DFT results

When V3Mo5 (Im-3m) is calculated with r2SCAN+rVV10, the atomic volume is 15 A^3/atom. When Al₄Pt₃CoNb₄ (No. 6) (uniaxial strain ∥ [010]: -1.6%) is calculated with r2SCAN, the longest Pt–neighbour distance in the first coordination sphere is 2.544 Å and the mean transverse normal strain is 0.705 %. We ran r2SCAN on GaCu₂CoSc₄ (No. 166) (+2.4% biaxial (10-10) strain at constant perpendicular cell length) (remark: doubtful) and found that its E_strain is 13.20 meV per atom. When MgAg5 (C2/m) is calculated with HISS+SOC, the average DOS within approximately ±0.2 eV of the Fermi level is 0.225 states/eV per atom. We ran r2SCAN+D3(BJ) on C₁₄H₁₆P₂S₆ (No. 2) (under 4 GPa pressure) and found that its atomic volume is 10 A^3/atom. When AlNi₁₂P₃ (No. 123) (under 3 GPa pressure) is calculated with HISS, the theoretical energy gap is 0.0 eV. When MgPb4Se5 (R-3m) is calculated with MACE-MPA-0 (machine-learned potential), the atomic volume is 28 A^3/atom. We ran r2SCAN+D3(BJ) on C₅H₁₁NO₂ (No. 14) (under 2 GPa pressure) (remark: doubtful) and found that its direction-averaged hole mass mh (harmonic mean) is 3.622 m_e. When ZnCd₃S₂Te₂ (No. 156) is calculated with SevenNet-0 (machine-learned potential), the bulk elastic modulus is 41 GPa. When Al₄CuPtCaSr (No. 1) is calculated with r2SCAN+SOC (remark: doubtful: it includes the strain energy of another functional's geometry), the total-energy difference E − E(ordered Amm2) is 3.044 meV per atom. We ran LDA on Sn₃GeSi₈ (No. 8) (uniaxial strain ∥ [001]: -0.75%) and found that its atomic volume is 24 A^3/atom. We ran LDA on Pb₃Se₄ (No. 12) and found that its average DOS within approximately ±0.2 eV of the Fermi level is 0.543 states/eV per atom.